Simulation summary

## dicesium uranium hexabromide (Fm-3m)
PBEsol+SOC results
maximum local spin moment: 1.642 μB
highest atom-resolved orbital moment m_L in absolute value: 3.366 μB

## Y₂Sc₃In₂N₇ (I4mm)
r2SCAN results
heat of formation: -1.46 eV/atom

## Mg₇ReC₁₂ (C2/m), two dopants in close proximity
HSE06 results
calculated maximum gap around the Fermi energy: 0.248 eV
calculated energy gap between occupied and unoccupied states: 0.088 eV

## Ta3WC3 (R3m), (11-20) surface, 7.7 Å film
HSE06 results
calculated energy gap: 0.00 eV

## InGa₂As₂Sb (Cm), neutral Ga monovacancy (V(Ga)) (next to 3 As and 1 Sb), 36-site supercell
r2SCAN results
calculated maximum gap around the Fermi energy: 0.341 eV
calculated energy gap between occupied and unoccupied states: 0.000 eV

## Rb₄CaBr₆ (R-3c), neutral Rb monovacancy (V(Rb)) (6-fold site), 44-site supercell
PBEsol results
total spin moment m_s of the cell: 0.999 μB
maximum local spin moment: 0.058 μB

## MoNiB₂, thin (001)-oriented layer, thickness t ≈ 13 Å (ordered-cell indices)
r2SCAN results
work function: 4.54 eV

## Ga2Al3P3Sb2 (Imm2)
HSE06 results
heat of formation: -0.43 eV/atom

## BaHBr₂ (P2/m), neutral Br monovacancy (V(Br)) (14-fold site), 32-site supercell
r2SCAN results
total spin moment m_s of the cell: 1 μB
maximum local spin moment: 0.019 μB

## bismuth indate(11-20) surface (R3c), 11.7 Å thick
HISS+SOC results
calculated energy gap: 3.98 eV

## NaScBi2O6 (R3)
PBEsol results
Voigt–Reuss–Hill shear modulus: 46.56 GPa
E_Hill: 121.4 GPa
C11: 188.7 GPa
C12: 93.27 GPa

## Ta₂W₃Mo₂ (R-3m)
PBEsol results
calculated energy gap: 0.00 eV